Relaxed structures from a DFT study of the reaction SiH2(g) + H* → SiH3* (insertion in a surface bond) at a surface N atom on H-covered GaN(000-1)

They can include metastable forms and reference structures, such as a clean host or a free molecule. Learned potentials proposed many of the starting structures, and made any amorphous part.

A slab (Ga48H29N51Si), relaxed in r2SCAN+rVV10 with the first 45 atoms held:
129
Lattice="11.0051 0 0 -5.5026 9.5307 0 0 0 27.5" pbc="T T F"
H 0.884 0.057 6
H 2.359 0.795 6
H 7.762 2.325 6
H 6.386 3.234 6
H 7.861 3.972 6
H 2.26 5.502 6
H 0.884 6.411 6
H 2.359 7.149 6
H -3.243 8.679 6
N 1.834 0 6.337
N 7.337 3.177 6.337
N 1.834 6.354 6.337
H 7.337 0 6.707
H -0.917 1.588 6.707
H 4.586 1.588 6.707
H 1.834 3.177 6.707
H -0.917 4.765 6.707
H 4.585 4.765 6.707
H -3.668 6.354 6.707
H -0.917 7.942 6.707
H 4.585 7.942 6.707
Ga 1.834 0 8.277
Ga 7.337 0 8.277
Ga -0.917 1.588 8.277
Ga 4.586 1.588 8.277
Ga 1.834 3.177 8.277
Ga 7.337 3.177 8.277
Ga -0.917 4.765 8.277
Ga 4.585 4.765 8.277
Ga -3.668 6.354 8.277
Ga 1.834 6.354 8.277
Ga -0.917 7.942 8.277
Ga 4.585 7.942 8.277
N 3.668 0 8.915
N 9.171 0 8.915
N 0.917 1.588 8.915
N 6.42 1.588 8.915
N -1.834 3.177 8.915
N 3.668 3.177 8.915
N 0.917 4.765 8.915
N 6.42 4.765 8.915
N -1.834 6.354 8.915
N 3.668 6.354 8.915
N -4.585 7.942 8.915
N 0.917 7.942 8.915
Ga 9.17 0 10.849
Ga 3.669 3.178 10.849
Ga -1.834 6.353 10.849
Ga 3.667 0 10.86
Ga 0.918 1.587 10.86
Ga 6.423 1.593 10.864
Ga 9.165 3.178 10.864
Ga 0.919 4.771 10.864
Ga 6.422 4.759 10.864
Ga 3.662 6.353 10.864
Ga -4.585 7.944 10.86
Ga 0.921 7.938 10.865
N 1.834 0 11.506
N 7.337 0 11.504
N -0.916 1.589 11.503
N 4.585 1.588 11.503
N 1.834 3.176 11.504
N 7.337 3.177 11.522
N -0.917 4.765 11.504
N 4.586 4.765 11.505
N -3.669 6.354 11.502
N 1.834 6.354 11.52
N -0.917 7.943 11.503
N 4.586 7.942 11.503
Ga 1.836 0 13.442
Ga 7.324 0.001 13.447
Ga -0.92 1.595 13.442
Ga 4.593 1.586 13.442
Ga 1.829 3.182 13.443
Ga -0.911 4.755 13.446
Ga 4.591 4.776 13.447
Ga 7.332 6.348 13.441
Ga -0.91 7.945 13.443
Ga 4.582 7.935 13.442
Ga 7.336 3.177 13.476
Ga 1.835 6.354 13.475
N 3.668 0 14.094
N 9.17 0.001 14.098
N 0.917 1.586 14.094
N 6.412 1.58 14.107
N -1.823 3.175 14.105
N 3.669 3.178 14.098
N 0.912 4.755 14.102
N 6.416 4.775 14.105
N -1.834 6.353 14.097
N 3.679 6.355 14.105
N -4.584 7.943 14.088
N 0.911 7.951 14.102
Ga 3.645 0.005 16.029
Ga 0.931 1.57 16.023
Ga 3.67 3.181 16.019
Ga -1.833 6.351 16.019
Ga -4.581 7.961 16.019
Ga 3.664 9.529 16.02
Ga 6.456 1.653 16.07
Ga 9.096 3.178 16.067
Ga 6.456 4.701 16.067
Ga 0.952 4.832 16.064
Ga 3.593 6.354 16.071
Ga 0.956 7.879 16.064
N 7.333 0.001 16.645
N -0.911 1.588 16.639
N 4.581 1.588 16.641
N 1.831 3.176 16.629
N -0.917 4.764 16.644
N 4.587 4.768 16.645
N -3.67 6.36 16.635
N -0.919 7.946 16.628
N 4.587 7.943 16.629
N 7.337 3.177 16.686
N 1.832 6.354 16.684
N -3.67 9.528 16.67
H 1.845 3.125 17.649
H -0.956 7.968 17.649
H 4.657 7.985 17.65
H -0.897 1.56 17.66
H 4.539 1.573 17.662
H -0.926 4.784 17.664
H 4.577 4.751 17.665
H -3.678 6.405 17.656
H 1.853 9.527 17.665
Si -3.787 9.404 18.563
H -2.29 9.174 18.844
H 1.81 1.377 18.878

A slab (Ga48H29N51Si), relaxed in r2SCAN+rVV10 with the first 45 atoms held:
129
Lattice="11.0051 0 0 -5.5026 9.5307 0 0 0 27.5" pbc="T T F"
H 0.884 0.057 6
H 2.359 0.795 6
H 7.762 2.325 6
H 6.386 3.234 6
H 7.861 3.972 6
H 2.26 5.502 6
H 0.884 6.411 6
H 2.359 7.149 6
H -3.243 8.679 6
N 1.834 0 6.337
N 7.337 3.177 6.337
N 1.834 6.354 6.337
H 7.337 0 6.707
H -0.917 1.588 6.707
H 4.586 1.588 6.707
H 1.834 3.177 6.707
H -0.917 4.765 6.707
H 4.585 4.765 6.707
H -3.668 6.354 6.707
H -0.917 7.942 6.707
H 4.585 7.942 6.707
Ga 1.834 0 8.277
Ga 7.337 0 8.277
Ga -0.917 1.588 8.277
Ga 4.586 1.588 8.277
Ga 1.834 3.177 8.277
Ga 7.337 3.177 8.277
Ga -0.917 4.765 8.277
Ga 4.585 4.765 8.277
Ga -3.668 6.354 8.277
Ga 1.834 6.354 8.277
Ga -0.917 7.942 8.277
Ga 4.585 7.942 8.277
N 3.668 0 8.915
N 9.171 0 8.915
N 0.917 1.588 8.915
N 6.42 1.588 8.915
N -1.834 3.177 8.915
N 3.668 3.177 8.915
N 0.917 4.765 8.915
N 6.42 4.765 8.915
N -1.834 6.354 8.915
N 3.668 6.354 8.915
N -4.585 7.942 8.915
N 0.917 7.942 8.915
Ga 3.667 3.176 10.848
Ga -1.835 6.352 10.846
Ga 3.66 0 10.865
Ga 9.174 0.005 10.855
Ga 0.916 1.583 10.86
Ga 6.421 1.591 10.862
Ga 9.168 3.172 10.868
Ga 0.918 4.769 10.863
Ga 6.422 4.76 10.862
Ga 3.666 6.355 10.859
Ga -4.582 7.949 10.865
Ga 0.921 7.94 10.861
N 1.83 0.005 11.533
N 7.337 0.001 11.504
N -0.909 1.588 11.527
N 4.585 1.585 11.5
N 1.829 3.171 11.49
N 7.335 3.175 11.515
N -0.92 4.765 11.497
N 4.586 4.767 11.496
N -3.669 6.355 11.505
N 1.837 6.356 11.507
N -0.918 7.941 11.5
N 4.588 7.943 11.503
Ga 7.325 0.002 13.445
Ga 4.587 1.593 13.439
Ga 1.823 3.169 13.428
Ga -0.912 4.751 13.437
Ga 4.587 4.772 13.437
Ga 7.332 6.346 13.442
Ga -0.909 7.937 13.435
Ga 4.584 7.936 13.439
Ga 1.822 0.025 13.484
Ga -0.891 1.6 13.483
Ga 7.332 3.172 13.465
Ga 1.838 6.353 13.455
N 6.406 1.578 14.101
N -1.833 3.179 14.097
N 3.663 3.182 14.061
N 0.914 4.759 14.054
N 6.411 4.772 14.097
N -1.832 6.347 14.098
N 3.681 6.357 14.097
N -4.584 7.94 14.102
N 0.913 7.945 14.096
N -1.83 9.523 14.088
N 3.668 9.529 14.094
N 0.935 1.609 14.197
Ga 9.165 0.01 16.007
Ga 3.442 3.225 15.993
Ga 1.072 4.711 16.015
Ga -1.799 6.305 16.015
Ga 0.964 7.84 16.049
Ga 6.428 7.924 16.019
Ga -1.831 9.518 16
Ga 6.411 1.66 16.059
Ga 9.08 3.171 16.051
Ga 6.419 4.665 16.051
Ga 3.595 6.344 16.055
Ga 1.001 1.761 16.253
N 4.499 1.634 16.603
N 10.071 1.596 16.62
N -0.843 4.713 16.616
N 4.546 4.739 16.626
N 7.346 6.314 16.632
N -0.91 7.924 16.631
N 4.587 7.94 16.638
N 1.808 9.521 16.629
N 7.321 3.164 16.693
N 1.835 6.307 16.675
N -3.638 9.456 16.682
H 10.064 1.608 17.641
H 4.465 1.656 17.623
H -0.828 4.727 17.636
H 4.525 4.711 17.646
H 1.833 9.522 17.649
H 7.347 6.31 17.652
H -0.918 7.935 17.651
H 4.588 7.953 17.658
N 1.479 1.893 18.234
Si 1.848 0.272 18.402
H 1.419 2.654 18.89
H -2.336 9.455 19.042
H -4.641 8.884 19.076
